Simulation summary

formula	space group	system	method	remark	d_min(N-Ni) [Å]	N–vacancy distance (vacancy on the nearest ideal Ni site) [Å]
trinickel aluminide (Ni₃Al)	Pm3̄m	N bound to the Ni vacancy, N in 5-fold Ni coordination	r2SCAN	run without spin, though r2SCAN would give the crystal moments	1.81	1.71